Calculated properties

A defect pair of a Mn-on-Ga substitution and a S-on-N substitution in GaN (charge 0, spin 5/2, about Cs symmetry, nucleus: Ga with 4 N at 1.90 to 1.96 Å, 3.22 Å from the atom with the most spin, mean of 2 alike) was studied in HSE06 (remark: the isotropic part lacks core polarization), where its isotropic ⁶⁹Ga hyperfine coupling a equals 11.7 MHz and its axial ⁶⁹Ga hyperfine coupling b (A∥ = a + 2b) equals 0.70 MHz.
Re on Ga's site in beta-Ga2O3 in C2/m (charge +2, spin 1, on the Ga site with 6 O at a mean 2.00 Å, about C1 symmetry, nucleus: Ga with 4 O at 1.82 to 1.87 Å, 3.4 Å from the atom with the most spin) was studied in PBEsol on HSE06 geometries (remark: the isotropic part lacks core polarization), where its isotropic ⁶⁹Ga hyperfine coupling a equals 37.4 MHz and its axial ⁶⁹Ga hyperfine coupling b (A∥ = a + 2b) equals 2.12 MHz.